DFT results

ZrC (Fm3̄m), Co diffusion by exchange with a vacancy, at a Zr lattice site with a paired Zr vacancy, rich limits bounded by the pure elements or by spontaneously forming vacancies, no competing compounds included / PBEsol on r2SCAN geometries (remark: the same calculation in r2SCAN missed its lab check; a lower path may be missing; diffusion in real samples may be far faster) / activation energy of diffusion with equilibrium vacancies (Zr-rich) 9.20 eV / activation energy of diffusion with equilibrium vacancies (C-rich) 8.23 eV
NbSi₂ (P6₂22), Ir diffusion by exchange with a vacancy, at a Si lattice site with a paired Si vacancy, rich limits bounded by the pure elements or by spontaneously forming vacancies, no competing compounds included / optB86b-vdW on r2SCAN geometries (remark: the same calculation in r2SCAN missed its lab check; diffusion in real samples may be far faster) / activation energy of diffusion with equilibrium vacancies (Nb-rich) 2.01 eV / activation energy of diffusion with equilibrium vacancies (Si-rich) 2.81 eV
HfN (Fm3̄m), Ga diffusion by exchange with a vacancy, at a Hf lattice site with a paired Hf vacancy, rich limits bounded by the pure elements or by spontaneously forming vacancies, no competing compounds included / optB86b-vdW on r2SCAN geometries (remark: the same calculation in r2SCAN missed its lab check; diffusion in real samples may be far faster) / activation energy of diffusion with equilibrium vacancies (Hf-rich) 4.94 eV / activation energy of diffusion with equilibrium vacancies (N-rich) 3.28 eV
TiSi2 (Cmcm), Mn migration by the vacancy mechanism, on Ti's site, paired with a vacancy of Ti, axes a < c < b, rich limits set by the pure elements or spontaneous vacancies, ignoring other compounds / r2SCAN meta-GGA (remark: this method missed its lab check; an upper bound; diffusion in real samples may be far faster) / activation energy of diffusion with equilibrium vacancies (Ti-rich) 7.33 eV / activation energy of diffusion with equilibrium vacancies (Si-rich) 5.92 eV
TiB₂ (P6/mmm), Mg diffusion by exchange with a vacancy, at a Ti lattice site with a paired Ti vacancy, rich limits bounded by the pure elements or by spontaneously forming vacancies, no competing compounds included / r2SCAN meta-GGA (remark: this method missed its lab check; may not be converged with the cell's size; diffusion in real samples may be far faster) / activation energy of diffusion with equilibrium vacancies (Ti-rich) 11.11 eV / activation energy of diffusion with equilibrium vacancies (B-rich) 7.75 eV
Ti₂CN (I4₁/amd), Fe diffusion by exchange with a vacancy, ordered alloy, substitutional on the Ti site, paired with a Ti vacancy / PBEsol on r2SCAN geometries (remark: the same calculation in r2SCAN missed its lab check; diffusion in real samples may be far faster) / activation energy of diffusion with equilibrium vacancies (against bulk Ti) 9.54 eV
ScAl (Pm3̄m), Pd diffusion by exchange with a vacancy, at a Sc lattice site with a paired Sc vacancy, rich limits bounded by the pure elements or by spontaneously forming vacancies, no competing compounds included / RPBE on r2SCAN geometries (remark: the same calculation in r2SCAN missed its lab check; the whole cell distorts, so it may depend on the cell's size; may not be converged with the cell's size; an upper bound; diffusion in real samples may be far faster) / activation energy of diffusion with equilibrium vacancies (Sc-rich) 2.38 eV / activation energy of diffusion with equilibrium vacancies (Al-rich) 1.52 eV
VN (P6̄m2), Rh diffusion by exchange with a vacancy, at a N lattice site with a paired N vacancy, rich limits bounded by the pure elements or by spontaneously forming vacancies, no competing compounds included / r2SCAN meta-GGA (remark: this method missed its lab check; may not be converged with the cell's size; an upper bound; diffusion in real samples may be far faster) / activation energy of diffusion with equilibrium vacancies (V-rich) 3.64 eV / activation energy of diffusion with equilibrium vacancies (N-rich) 6.35 eV
Ni₂Al₃ (P3̄m1), V_Al migration, self-diffusion, X-rich limits taken at the pure elements or where vacancies form spontaneously, without other compounds of the system / RPBE on r2SCAN geometries (remark: the same calculation in r2SCAN missed its lab check; diffusion in real samples may be far faster) / activation energy of diffusion with equilibrium vacancies (Ni-rich) 2.42 eV / activation energy of diffusion with equilibrium vacancies (Al-rich) 3.41 eV
TaN (P-6m2), Rh migration by the vacancy mechanism, on N's site, paired with a vacancy of N, rich limits set by the pure elements or spontaneous vacancies, ignoring other compounds / optB86b-vdW on r2SCAN geometries (remark: the same calculation in r2SCAN missed its lab check; diffusion in real samples may be far faster) / activation energy of diffusion with equilibrium vacancies (Ta-rich) 5.20 eV / activation energy of diffusion with equilibrium vacancies (N-rich) 7.87 eV
OsAl (Pm3̄m), Mn diffusion by exchange with a vacancy, at an Al lattice site with a paired Al vacancy, rich limits bounded by the pure elements or by spontaneously forming vacancies, no competing compounds included / r2SCAN meta-GGA (remark: this method missed its lab check; diffusion in real samples may be far faster) / activation energy of diffusion with equilibrium vacancies (Os-rich) 7.23 eV / activation energy of diffusion with equilibrium vacancies (Al-rich) 8.12 eV